Simulation summary

Ca2NbO3N in Cmc21, electrons | r2SCAN+SOC | peak τ-scaled power factor σS²/τ at 300 K: 11 ×10¹⁰ W/(m K² s) | peak τ-scaled power factor σS²/τ at 600 K: 25 ×10¹⁰ W/(m K² s) | peak τ-scaled power factor σS²/τ at 900 K: 33 ×10¹⁰ W/(m K² s)
Ni2Ga3 in P-3m1, No. 164 | r2SCAN | ω_p (E ∥ a): 5.9 eV | plasma energy along the c axis: 4.6 eV
YHfF7 in P21, No. 4, hole-type charge carriers | HSE06+SOC (remark: The holes are so heavy that they may hop rather than move in bands, which the calculation assumes) | S at carrier concentration 1e+18 cm⁻³ and T = 900 K: 847 μV K⁻¹ | S at carrier concentration 1e+19 cm⁻³ and T = 900 K: 649 μV K⁻¹ | S at carrier concentration 1e+20 cm⁻³ and T = 900 K: 451 μV K⁻¹ | S at carrier concentration 1e+21 cm⁻³ and T = 900 K: 255 μV K⁻¹
huntite-type holmium aluminum borate, hole-type charge carriers | HSE06 (remark: The holes are so heavy that they may hop rather than move in bands, which the calculation assumes) | S at carrier concentration 1e+18 cm⁻³ and T = 900 K: 968 μV K⁻¹ | S at carrier concentration 1e+19 cm⁻³ and T = 900 K: 769 μV K⁻¹ | S at carrier concentration 1e+20 cm⁻³ and T = 900 K: 571 μV K⁻¹ | S at carrier concentration 1e+21 cm⁻³ and T = 900 K: 373 μV K⁻¹